Computed values

When a N-for-O substitution complexed with a Cu-for-Zn substitution in ZnO (charge -1, spin 1/2, about C3v symmetry, nucleus: Cu with 1 N at 1.87 Å and 3 O at 2.04 Å, part of the defect and with the most spin) is calculated with PBEsol on HSE06 geometries (remark: not checked against measurements), the copper-63 quadrupolar coupling constant is -79.3 MHz.

When Cu at an interstitial site complexed with a Hf-for-Si substitution in alpha-quartz SiO<sub>2</sub> (charge +2, spin 1/2, about C1 symmetry, nucleus: Cu with 4 O at 1.89 to 2.24 Å, part of the defect and with the most spin) is calculated with r2SCAN on HSE06 geometries (remark: not checked against measurements), the copper-63 quadrupolar coupling constant is -67.4 MHz.

When Cu at an interstitial site complexed with a Ca-for-Hf substitution in m-HfO<sub>2</sub> (charge +2, spin 1/2, about C1 symmetry, nucleus: Cu with 4 O at 1.80 to 1.83 Å, 1 Ca at 2.56 Å and 1 Hf at 2.60 Å, part of the defect, 3.86 Å from the atom with the most spin) is calculated with DD-PBE0 on HSE06 geometries (remark: not checked against measurements), the copper-63 quadrupolar coupling constant is 64.5 MHz.